DFT results

When Sb-site Zn (Zn_Sb) in a sheet of SbBO3 (1/6 substitution) is calculated with PBEsol (remark: doubtful), the total magnetic moment per cell is 0.167 μB and the maximum site-projected spin moment is 0.026 μB.
We ran r2SCAN on the neutral Se vacancy (V_Se) (next to 3 Ca, 2 Mn and 1 Sn) in Ca2MnSnSe4 in P2/m (cell size N_atoms = 32) and found that its total magnetic moment per cell is 20 μB and its maximum site-projected spin moment is 4.610 μB.
We ran r2SCAN on boron on the copper site in CuCNS in P63mc, #186 (1/8 substitution) and found that its total magnetic moment per cell is 2 μB and its maximum site-projected spin moment is 0.258 μB.
When Ge-site Fe (Fe_Ge) in ScGeNbO6 in P42nm (12.5% Fe-doped) is calculated with PBEsol, the total magnetic moment per cell is 4 μB and the maximum site-projected spin moment is 2.976 μB.
We ran HSE06+D3(BJ) on Ir substituting for Cu in CuC2N3 in Cmcm (25% Ir) (remark: doubtful: the moment doesn't fit the electron count, so bands are partly filled on this k-mesh) and found that its total magnetic moment per cell is 0.889 μB and its maximum site-projected spin moment is 0.403 μB.
We ran r2SCAN0 on Bi substituting for Se in wurtzite MgSe in P63mc (1 in 36) and found that its total magnetic moment per cell is 1 μB and its maximum site-projected spin moment is 0.350 μB.
When C substituting for Se in wurtzite CdSe in P63mc (1 in 18) is calculated with r2SCAN+D3(BJ), the total magnetic moment per cell is 2 μB and the maximum site-projected spin moment is 0.967 μB.
When Si-site Fe (Fe_Si) in CdI2-type SiS2 (1/9 substitution) is calculated with rVV10, the total magnetic moment per cell is 2 μB and the maximum site-projected spin moment is 1.730 μB.
When the neutral Mo vacancy (V_Mo) in La2GeMoO8 in I-4 (cell size N_atoms = 48) is calculated with PBEsol, the total magnetic moment per cell is 6 μB and the maximum site-projected spin moment is 0.851 μB.
We ran TASK on a neutral interstitial H atom (H_i) in GaAl6P4As3 in R3m (cell size N_atoms = 42) (remark: doubtful) and found that its total magnetic moment per cell is 0.134 μB and its maximum site-projected spin moment is 0.026 μB.
We ran WC on Zr-site Ta (Ta_Zr) (site 4 of 4) in Sr4Zr4O11 in P1 (1/8 substitution) (remark: doubtful) and found that its total magnetic moment per cell is 0.001 μB and its maximum site-projected spin moment is 0.000 μB.
When neutral Al on the As site (Al_As) (site 4 of 4) in GaAl7As4Sb4 in R3m (cell size N_atoms = 48) is calculated with SOGGA (remark: doubtful: the moment doesn't fit the electron count, so bands are partly filled on this k-mesh), the total magnetic moment per cell is 1.248 μB and the maximum site-projected spin moment is 0.081 μB.
We ran r2SCAN on Ag substituting for Ca in CaLu2O4 in Cmcm (1 in 4) and found that its total magnetic moment per cell is 1 μB and its maximum site-projected spin moment is 0.366 μB.
We ran r2SCAN on Cd substituting for Cr (site 1 of 4) in KCr3S5 in C2/m (1 in 12) (remark: not the ground state) and found that its total magnetic moment per cell is 32 μB and its maximum site-projected spin moment is 2.975 μB.
When Fe-site Ni (Ni_Fe) in L12-ordered Fe3Pt (1/24 substitution) is calculated with HSE06 (remark: doubtful), the total magnetic moment per cell is 76.18 μB.
When a neutral Hf interstitial in HfAuAl in F-43m (48-atom cell) is calculated with r2SCAN+D3(BJ)-ATM (remark: doubtful: the moment doesn't fit the electron count, so bands are partly filled on this k-mesh), the total magnetic moment per cell is 2.778 μB and the maximum site-projected spin moment is 0.981 μB.
We ran vdW-DF-C09 on Sn-site Bi (Bi_Sn) in PbSnS3 in Pnma (1/8 substitution) (remark: doubtful) and found that its total magnetic moment per cell is 0.001 μB and its maximum site-projected spin moment is 0.000 μB.
We ran LDA on the neutral Cr vacancy (V_Cr) in CsCrTe2 in R3m (cell size N_atoms = 28) (remark: doubtful: the moment doesn't fit the electron count, so bands are partly filled on this k-mesh) and found that its total magnetic moment per cell is 15.4 μB and its maximum site-projected spin moment is 3.255 μB.
When S-site As (As_S) (next to 2 Ag and 2 Pt) in Pt2AgS4 in P2/m (1/16 substitution) is calculated with r2SCAN, the total magnetic moment per cell is 1 μB and the maximum site-projected spin moment is 0.319 μB.
We ran PBEsol on Y-site Lu (Lu_Y) in Y6IrO12 in R-3 (1/12 substitution) and found that its total magnetic moment per cell is 6 μB and its maximum site-projected spin moment is 1.131 μB.
When W-site vanadium in K3HWOS4 in Pmn21 (1/4 substitution) is calculated with r2SCAN, the total magnetic moment per cell is 1 μB and the maximum site-projected spin moment is 0.244 μB.
We ran r2SCAN+D3(BJ) on Br-site Te (Te_Br) in CuH6N2Br in C2/c (16.7% Te-doped) and found that its total magnetic moment per cell is 1 μB and its maximum site-projected spin moment is 0.234 μB.
When Mn-site Bi (Bi_Mn) (site 1 of 2) in Cs2Mn3Se4 in Ibam (1/12 substitution) is calculated with r2SCAN+rVV10 (remark: not the ground state), the total magnetic moment per cell is 54 μB and the maximum site-projected spin moment is 4.530 μB.
When Si-site Ge (Ge_Si) (8-fold site) in V3Ni4Si4 in Immm (1/12 substitution) is calculated with HSE06 (remark: doubtful), the total magnetic moment per cell is 15.88 μB.